- CuAu-ordered Ga0.5Al0.5As, Ba on the Ga site, ordered phase of the alloy: r2SCAN meta-GGA d_min(Ba–As), q = 0 2.96 Å, barium displacement from the lattice site in the 0 charge state 0.86 Å, d_min(Ba–As), q = -1 2.99 Å, barium displacement from the lattice site in the -1 charge state 0.67 Å